{"formula": "the reaction Ru(C2H5)Cp(CO)2* + O* → Ru(C2H5)(CO)2* + cyclo[CH(O)CHCHCHCH]* on Ru(0001) precovered with 7.5 O per nm²", "case": "1.59 nm² cell", "xc": "rev-vdW-DF2", "remark": "the barrier may be far too high, as the path may not begin at the reactant's lowest pose; the barrier may be too low, as DFT didn't follow the whole path; DFT didn't follow the whole path", "Ru-C distance in the transition state (breaking bond) [Å]": 2.67, "C-O distance in the transition state (forming bond) [Å]": 1.43, "magnitude of the transition state's imaginary frequency (rigid slab) [cm-1]": 74, "net Bader charge on the adsorbate in the transition state [e]": -0.83, "zero-point correction to the forward barrier [eV]": -0.09}